Simulation summary

initially bare 4H-SiC(11-20), after adsorbing 3.7 HCl per nm², reaction HCl(g) → HCl(surface, split or whole), 1.07 nm² cell by rev-vdW-DF2//r²SCAN+rVV10 (remark: r2SCAN+rVV10 missed its lab check on metals) → cumulative average reaction energy up to this coverage, starting from zero -3.39 eV, mean reaction energy between 0.9 nm⁻² and this coverage -3.43 eV
2-atom magnesium cluster supported on monolayer HfS$_{2}$ in the 1T phase, energetically best arrangement flat on the substrate by r²SCAN+rVV10 (remark: the program warned about an electronic state) → shortest intracluster Mg–Mg distance 3.15 Å, shortest distance to a surface S atom 2.52 Å, Bader charge transfer from the cluster to the support (positive when the cluster loses electrons) 2.29 e, total Hirshfeld spin moment of the cluster 0.0 Bohr magnetons, energy to detach the cluster from the support with its shape held frozen (positive if bound) 2.61 eV
amorphous indium zinc oxide with an atomic In:Zn ratio of 1:5, Zn atom (bonded to 4 O; to 5 O without the defect; 2.55 Å from the defect) at an O vacancy holding one H (charge +1; as H on metal; the missing O was bonded to 4 Zn; nearest metals Zn at 1.9 Å, Zn at 2.0 Å, Zn at 2.0 Å, Zn at 2.6 Å and In at 3.0 Å) by r2SCAN (remark: not checked against measurements; a learned potential made the glass; without the cell's charged background, about 0.2 eV higher per unit of positive charge; with the core hole its sign may differ) → initial-state Zn 1s core-level binding energy shift relative to the Zn average in the defect-free film 0.40 eV, initial-state Zn 1s core-level shift (CLS) from the same atom's binding energy in the pristine structure 0.39 eV
t-zirconium oxide, Fe$_{\mathrm{Zr}}$ by r2SCAN (remark: this charge state isn't settled) → d$_{min}$(Fe–O), q = +6 1.67 Å, magnitude of the Fe displacement from its lattice site for defect charge +6 0.85 Å, d$_{min}$(Fe–O), q = +5 1.76 Å, magnitude of the Fe displacement from its lattice site for defect charge +5 0.73 Å, d$_{min}$(Fe–O), q = +3 1.79 Å, magnitude of the Fe displacement from its lattice site for defect charge +3 0.69 Å
MgO(111) covered with bridging OH at 13.1 per square nanometre, band of the antisymmetric deformation of CH3 bonded to N (12 modes per cell) at the reacting site after the step O-H* + Hf(NMe2)4 → O-Hf(NMe2)3* + HNMe2, A$_{cell}$ = 0.9 nm² by PBEsol (remark: not checked against measurements; the product may have lower forms) → integrated IR absorption intensity per cell, polarised along the surface normal 14 km/mol
Ge$_{4}$SeS$_{3}$ (space group P$\bar{1}$), K$_{\mathrm{Ge}}$, an ordered alloy, on the 2i site with 3 S neighbours at a mean 2.44 Å, with chemical potentials relative to the elements of 0 eV for K and 0 eV for Ge by r²SCAN+rVV10 with HSE06 band edges (remark: not checked against measurements) → E$_{form}$ at the VBM (q = -1) -1.25 eV, formation energy ΔE$_{f}$ with the Fermi level at the center of the bandgap -2.06 eV
rutile stannic oxide (space group P4$_{2}$/mnm), In$_{\mathrm{Sn}}$-In$_{\mathrm{Sn}}$ complex, charge -1, spin 1/2, about Cs symmetry, nucleus: Sn with 6 O at 2.03 to 2.07 Å, 4.68 Å from the atom with the most spin by PBEsol on HSE06 geometries → spin density integrated over the atom's Voronoi cell -0.001 electrons
clean Au(111), ordered monolayer of the phosphonic acid C11H26NO3P (R-PO(OH)2 → RPO3H* + ½ H2, R = 11-aminoundecyl), surface density 4.58 molecules per nm², 1 in each cell by rev-vdW-DF2 (remark: this kind of calculation missed its lab check; such changes were mostly too negative; without the herringbone reconstruction) → WF shift vs. uncoated substrate -1.14 eV
substitutional fluorine impurity (F_O) in amorphous In-Ga-Zn-O of composition In:Ga:Zn = 4:2:3, averaged across sites by HSE06 (relaxed in HSE06) + transition-state theory with r²SCAN prefactors (remark: a learned potential made the glass; not checked against measurements; a lower hop is often missed; one hop doesn't show how mobile it is) → lg of the lowest-barrier F migration-hop rate in s⁻¹, charge +1, at 100 °C -9.3, lg of the lowest-barrier F migration-hop rate in s⁻¹, charge +1, at 250 °C -2.9, lg of the lowest-barrier F migration-hop rate in s⁻¹, charge +1, at 400 °C 0.7
bilayer of GaSe-type Ga2SSe (Se-Ga-Ga-S from the bottom) on PtSe2 in AbC AbbA stacking, sites labeled bottom to top, uppercase for anions and lowercase for cations, strained to the same lattice parameter by rev-vdW-DF2 (remark: not checked against measurements; sensitive to the choice of valence shells) → vertical distance between the nearest atomic planes of adjacent layers 3.036 Å
β-Si$_{3}$N$_{4}$(0001) carrying 6.0 F nm⁻² and 6.0 NH nm⁻², surface F atom (bonded to Hf of the adsorbate; accepting 2 H bonds from N; 0.7 Å above the adsorbate-free surface's top heavy atom) beside reacted HfCp2Me2 (split into C11H13FHf (with F from the slab, with no bond to the surface) and CH3 (on Si)), adsorbate coverage of 0.67 per nm² by PBEsol ΔSCF on r²SCAN+rVV10 geometries (remark: its lab check passed, but had no case like this; other products may be lower) → F 1s binding energy (referenced to the vacuum level of the adsorbate-free surface, calibrated to one measured line) 689.82 eV
CHCHCCHC* → CHCHCCC* + H*, Al/Cu-terminated η2-CuAl(001), axes b < c < a by r²SCAN+rVV10//rev-vdW-DF2 (remark: not checked against measurements) → energy change of the surface reaction, each species adsorbed on its own 0.51 eV
AlH(CH$_{3}$)$_{2}$(ads) → AlH(CH$_{3}$)(ads) + CH$_{3}$(ads) on Al$_{3}$Ti(110) (Al termination, Br precoverage 8.6 nm⁻²), lateral cell area: 1.4 nm² by r²SCAN+rVV10//rev-vdW-DF2 (remark: the same calculation in rev-vdW-DF2 missed its lab check on clean surfaces' barriers; the surface itself rearranges; the layer rearranges into a lower form than its reference; an adsorbed state may be short-lived; the layer has a lower arrangement that the search missed; the barrier may be far too high, as the path may not begin at the reactant's lowest pose; counts from the reactant's rearranged layer; may include a further rebuilding of the surface; only an estimate, as no saddle converged) → intrinsic activation energy of the surface step, from the adsorbed reactant 1.48 eV
Ti–N bond breaking by HF(aq) aided by H$_{3}$O⁺(aq) at an oxidized titanium nitride surface (cluster model: TiF$_{3}$-NHTi(OH)$_{3}$), 3 additional explicit water molecules, 1 M preassociated etchant, incoming ligand binds to the metal first by ωB97M-V/SMD//B3LYP-D4 (remark: this method missed its lab check; the metal has fewer neighbors than in many solids, so may react far more easily than its film; the metal may hold too few waters; ωB97M-V's barriers on metals are below measured ones; forms with a further bridge, which can be much lower, were left out) → gas-phase electronic contribution to the activation free energy at 25 °C 126.8 kJ mol⁻¹, solvation contribution to the Gibbs free energy of activation (implicit solvent, 25 °C) -72.8 kJ mol⁻¹, ΔZPE term of the free-energy barrier ΔG‡ at 25 °C -8.3 kJ mol⁻¹, thermal contribution to the activation enthalpy (excluding zero-point energy) at 25 °C -1.6 kJ mol⁻¹, activation entropy term −TΔS‡ at 25 °C 1.7 kJ mol⁻¹
amorphous indium gallium oxide with an atomic In:Ga ratio of 1:2, O atom (bonded to 3 Ga; 2.09 Å from the defect) at interstitial H (charge -1; as a hydroxyl; nearest metals Ga at 2.4 Å, In at 2.8 Å, Ga at 2.9 Å, Ga at 3.1 Å and Ga at 3.4 Å) by r2SCAN (remark: such values missed their lab check; a learned potential made the glass; metals trap two of the electrons, and in HSE06 such forms are almost never as stable as charge +1) → electric quadrupole coupling constant C_Q of the O-17 nucleus 4.29 MHz, electric-field-gradient (EFG) asymmetry η 0.28
RhCl(CO)$_{2}$(ads) → Rh(CO)$_{2}$(ads) + Cl(ads) on Rh(111) at a Zn precoverage of 15.9 nm⁻², lateral cell area: 1.01 nm² by harmonic transition-state theory on rev-vdW-DF2 (remark: this method missed its lab check on clean surfaces' barriers; it may split as it lands; may be too fast, as any rise to the separated fragments isn't counted) → log10(k$_{f}$/s⁻¹) at 200 °C 12.0, log10(k$_{f}$/s⁻¹) at 300 °C 12.1, log10(k$_{f}$/s⁻¹) at 400 °C 12.2
hydroxylated wurtzite ZnO(0001), with 5.6 bridging OH per nm², ordered monolayer of the silanetriol C4H12O3Si (O-H* + R-Si(OH)3 → O-Si(OH)2R* + H2O, R = butyl), surface density 3.7 molecules per nm², 2 in each cell by r²SCAN+rVV10 on rev-vdW-DF2 geometries (remark: this kind of calculation missed its lab check; the polar slab has an unscreened field; such changes were mostly too negative; the silanes aren't cross-linked; protons moved, so the layer isn't quite the equation's product; includes a rearrangement of the surface) → change in work function after coating, taken as the vacuum-level step with band bending neglected 2.23 eV
Σ = 13 (431)[$\bar{1}$11] symmetrical tilt grain boundary decorated with silicon in face-centred cubic Cu, Cu-site substitution, solute areal density 1.02 nm⁻² by LAK + Landauer transport (remark: the same calculation in r2SCAN missed its lab check on pure metals' clean boundaries; may not be converged) → change in specific resistance relative to the clean grain boundary 0.033 fΩ m², specific resistance 0.180 fΩ m², mean electron reflectivity 17.2 %, specific Landauer conductance (per unit area) 0.9561 ×10¹⁵ S/m²
gaseous CoCp(C2Me2)⁺, quartet, cation of: (2-butyne)(cyclopentadienyl)cobalt by ωB97X-D3(BJ) → shortest Co–C bond length (central atom to ligand) 2.118 Å, max. central atom-ligand distance d(Co-C) 2.251 Å, C2Me2-Co-Cp angle 148 degrees
hydroxylated m-HfO$_{2}$($\bar{1}$11) slab with 2.3 singly coordinated and 2.3 bridge-bonded OH groups per nm² of surface, C atom (in C9H23HfN3; bonded to 3 H and N; one of 3 alike) of the adsorbed product of the step O-Hf(NEtMe)3* + O → O-Hf(NEtMe)2(NMeCHMe)* + OH (earlier: Hf(NEtMe)4 binds at O-H and loses NEtMe as HNEtMe), adsorbate coverage of 0.76 per nm² by r²SCAN on r²SCAN+rVV10 geometries (remark: the product may have lower forms) → Bader atomic charge q(C) in the electronic ground state 0.21 e, final-state Bader charge of C, including the core-hole charge -0.87 e, adsorbate's uptake of Bader electrons in response to core ionisation (overstates the charge transfer) 0.17, spread of the C 1s initial-state shifts across like atoms (highest minus lowest) 0.14 eV
aqueous CH3C(O)OOH oxidation of Si-C in Si(OH)$_{2}$F-CH$_{3}$, a cluster model for low-k organosilicate glass, 3 additional explicit water molecules, 1 M etchant, stepwise oxidation by r²SCAN-D4/SMD//B3LYP-D4 (remark: this method missed its lab check; in ωB97M-V/SMD it lies below a neighboring minimum, so is no barrier from that side) → Gibbs free energy difference ΔG at 25 °C of transition state 1 (Si-O formation accompanied by H transfer) with respect to the sum of the isolated reactants 53.4 kJ mol⁻¹
amorphous In-Zn oxide (In:Zn = 1:3), O atom (neighbours Zn at 1.96 Å (which has 4 O), Zn at 2.02 Å (3 O), Zn at 2.09 Å (4 O), In at 2.23 Å (6 O); 2.58 Å from the defect) at interstitial H (charge -1; as H on metal; nearest metals Zn at 1.6 Å, Zn at 1.7 Å, Zn at 2.7 Å, In at 2.9 Å and Zn at 3.2 Å) by HSE06 on r²SCAN geometries (remark: such values missed their lab check; a learned potential made the glass; usually not the lowest form at this charge; includes a lasting rearrangement of the glass) → electric quadrupole coupling constant C_Q of the O-17 nucleus 2.72 MHz, electric-field-gradient (EFG) asymmetry η 0.53
ZrF$_{3}$-NHZr(OH)$_{3}$ + HF$_{2}$⁻ reaction in water (Zr–N cleavage, cluster model of an oxidized Zr nitride surface), with 3 extra explicit water molecules and 1 M etchant, route where the new group first attaches to the metal by PBE0-D3(BJ)/SMD//B3LYP-D4 (remark: this method missed its lab check; the metal has fewer neighbors than in many solids, so may react far more easily than its film; the metal may hold too few waters; ωB97M-V's barriers on metals are below measured ones; forms with a further bridge, which can be much lower, were left out) → ΔG‡ at 25 °C (maximum rise in G from the reactants or any prior minimum) 63.2 kJ mol⁻¹, log10 k (Eyring, per bond, k in s⁻¹, 25 °C, 1 M etchant) 1.7
tantalum mononitride (TaN) (space group P$\bar{6}$2m), Sc diffusing by the vacancy mechanism, on the Ta sublattice, in a pair with one Ta vacancy by RPBE on r²SCAN geometries (remark: not checked against measurements; activation energies built on it missed their lab check) → E$_{m}$ in the (001) plane 3.67 eV, upper limit on the migration energy for diffusion in all three dimensions 3.84 eV, highest saddle-point energy for solute jumps, relative to the most stable solute–vacancy pair 2.33 eV
hydroxyl-covered (0001) face of alpha-Al$_{2}$O$_{3}$ with 15.3 bridged OH groups/nm², band of the antisymmetric Al-O stretch of OH bonded to two Al (mixed with the bend of OH bonded to two Al; one mode per cell) at the reacting site before the step O-H* + (O)2HfCl2* → (O)3HfCl* + HCl (earlier: HfCl4 binds at O-H and loses Cl as HCl, then the grafted group loses Cl as HCl to another O-H), A$_{cell}$ = 1.4 nm² by rev-vdW-DF2 (remark: such values missed their lab check in r2SCAN+rVV10; less sure, as it couples to atoms that were held) → harmonic vibrational frequency 606 cm^-1
amorphous In-Ga-Zn-O (In:Ga:Zn = 5:1:6), Zn atom (bonded to 4 O at 1.94 to 2.07 Å), defect-free, melt-quenched sample 7 by r2SCAN (remark: such values missed their lab check; a learned potential made the glass) → C_Q (e²qQ/h) of ⁶⁷Zn 27.1 MHz, electric-field-gradient (EFG) asymmetry η 0.27
tin (Sn) (space group I4$_{1}$/amd), A5 (β-Sn) structure, shear system (110)[001], other stress components free to relax by r2SCAN → ρv² of the slowest elastic wave under 7% shear strain 6.1 GPa
yttrium-doped HfO$_{2}$, antipolar orthorhombic phase (Pbca), 6.25% of cation sites doped, 1.56% of oxygen sites vacant as compensation, film constrained in plane to the (111) net of the polar phase, biaxially strained by -1%, own lowest-energy orientation, alloy modeled by one Hf$_{30}$Y$_{2}$O$_{63}$ SQS by r²SCAN+rVV10 (remark: not checked against measurements) → shortest cell edge in the pseudocubic setting 5.016 Å, intermediate pseudocubic lattice constant 5.053 Å, long-axis lattice parameter of the pseudocubic cell 5.207 Å
amorphous In-Ga-Zn-O (In:Ga:Zn = 1:2:1), O atom (neighbours Ga at 1.85 Å (which has 4 O), Ga at 1.95 Å (4 O), Ga at 1.97 Å (4 O); 2.09 Å from the defect) at an O vacancy (charge +2; the missing O was bonded to 2 Ga and 1 Zn; nearest metals Ga at 1.9 Å, Zn at 2.3 Å, Ga at 2.6 Å, Zn at 3.2 Å and Zn at 3.2 Å) by r2SCAN (remark: such values missed their lab check; a learned potential made the glass) → electric quadrupole coupling constant C_Q of the O-17 nucleus 6.32 MHz, electric-field-gradient (EFG) asymmetry η 0.08
sphalerite-structure AlN:(Zn,Sn) with 8.33 at.% Zn and 8.33 at.% Sn relative to all cations, fully relaxed, single Al$_{40}$Zn$_{4}$Sn$_{4}$N$_{48}$ SQS by PBEsol (remark: the same calculation in HSE06 missed its lab check) → calculated VBM–CBM gap (counting any defect levels) 1.82 eV
8-formula-unit perovskite BaZrO$_{3}$ cell containing 1 Ga and 1 Ta in place of Zr atoms, lowest-energy config. found, stress = 0, SG P4/m, pseudocubic a ≤ b ≤ c by r²SCAN+rVV10 (remark: not checked against measurements; its symmetry isn't settled) → unit cell parameter a 4.153 Å, unit-cell dimension b 4.156 Å, c-axis lattice constant 4.156 Å, V per formula unit 71.72 Å3, mean interoctahedral B–X–B bond angle 179.9 deg
ZnInGaO4 (space group R3m), Al on In's site, ordered model, neutral, 1e20 defects/cm³ by PBEsol (partly with r²SCAN force constants) + T-matrix and Boltzmann transport (remark: the same calculation in r2SCAN missed its lab check; the real, disordered material conducts heat much less well) → κ$_{L}$ ∥ c at room temperature 15.9 W/m·K